{"compound": "Mg₂TiO₃", "space_group": "P6₃/mmc, No. 194", "system": "temperature: 300", "method": "DFT (r2SCAN)", "r2SCAN BTE lattice thermal conductivity along c at room temperature [W/m-K]": 25.90, "lattice thermal conductivity enhancement on isotopic purification at room temperature (r2SCAN) [%]": 19.2}
{"compound": "ordered Ga₀.₇₅Al₁.₂₅O₃", "space_group": "P1, No. 1", "system": "temperature: 300", "method": "DFT (r2SCAN)", "r2SCAN BTE lattice thermal conductivity along c at room temperature [W/m-K]": 19.74}
{"compound": "AgInTe2", "space_group": "Pna21", "system": "temperature: 300", "method": "r2SCAN+rVV10", "r2SCAN BTE lattice thermal conductivity along c at room temperature [W/m-K]": 1.32, "expt.": "AgInTe2 (chalcopyrite, I-42d): thermal conductivity = 1.55 W/(m K)"}
{"compound": "Rb₃Ag₂GaS₄", "space_group": "P2₁/c, No. 14", "system": "temperature: 300", "method": "r2SCAN+rVV10", "r2SCAN BTE lattice thermal conductivity along c at room temperature [W/m-K]": 0.36}
{"compound": "aluminium arsenide", "space_group": "P6₃mc, No. 186", "system": "temperature: 300", "method": "DFT (r2SCAN)", "r2SCAN BTE lattice thermal conductivity along c at room temperature [W/m-K]": 68.09, "expt.": "AlAs (F-43m): thermal conductivity = 84 W/(m K) (bulk, approximate value)"}
{"compound": "Sr₂LaAlO₅", "space_group": "P2₁/c, No. 14", "system": "temperature: 300", "method": "DFT (r2SCAN)", "r2SCAN BTE lattice thermal conductivity along c at room temperature [W/m-K]": 2.31}
{"compound": "potassium cuprate(III)", "space_group": "Pmmm, No. 47", "system": "temperature: 300", "method": "DFT (r2SCAN)", "r2SCAN BTE lattice thermal conductivity along c at room temperature [W/m-K]": 31.94}
{"compound": "ordered Hf₀.₅Zr₀.₅O₂", "space_group": "I4̄m2, No. 119", "system": "temperature: 300", "method": "DFT (r2SCAN)", "r2SCAN BTE lattice thermal conductivity along c at room temperature [W/m-K]": 4.61}